Task: estimate the DFT-LDA result for neutral H_i in orthorhombic NbHf2N3 [Immm] (30-atom host supercell).
Answer: density of states within about 0.4 eV of the Fermi level 0.290 states/eV per atom

Task: estimate the DFT (PBE) result for Cd2TeSe [P4/mmm] (remark: doubtful: it includes the strain energy of another functional's geometry).
Answer: energy of mixing from CdTe and CdSe in the Fm-3m structure 34.50 meV/atom

Task: estimate the HSE06@PBE result for a (11-20)-oriented surface of trigonal In3P2As [P3m1] (8.4-Å-thick slab).
Answer: electron affinity 3.75 eV

Q: What does DFT (PBEsol) give for Mg4AgAu3 [Im-3m]?
A: The density of states within about 0.4 eV of the Fermi level is 0.287 states/eV per atom, the highest zone-centre vibration of the computed cell is 264.0 cm⁻¹ and the energy of mixing from MgAu and MgAg in the Pm-3m structure is -5.330 meV/atom.

Q: What does DFT (PBEsol) give for tetragonal GaInN2 [P-4m2]?
A: The volume is 13.3 Å³/atom.

Task: estimate the TPSS result for tetragonal Al3Ag [P4/mmm] (with -1% equibiaxial strain applied parallel to (001)).
Answer: density of states within about 0.4 eV of the Fermi level 0.317 states/eV per atom

Task: estimate the HSE06@PBE result for a (100)-oriented surface of orthorhombic hafnium germanate (HfGeO4) [Cmmm] (9.8-Å-thick slab).
Answer: electron affinity 6.76 eV

Task: estimate the DFT-LDA result for a (11-20)-oriented surface of hexagonal MoVN2 [P-6m2] (5.6-Å-thick slab).
Answer: computed band gap 0.00 eV

Q: What does DFT (PBE) give for A15 trichromium silicide?
A: The density of states within about 0.4 eV of the Fermi level is 0.706 states/eV per atom.

Q: What does DFT (PBEsol) give for a sheet of W3MoSTe7 [Pm] (1 layer) (remark: doubtful: it includes the strain energy of another functional's geometry)?
A: The formation energy is -0.18 eV/atom.

Q: What does DFT (PBE) give for rhombohedral Zn3HgCdS5 [R3m]?
A: The computed smallest direct gap is 1.107 eV.

Task: estimate the PET-OMAD-S+D3(BJ) (machine-learned potential) result for rhombohedral BiSbSeTe2 [R3m] (remark: without LO-TO splitting).
Answer: highest zone-center phonon 170 cm-1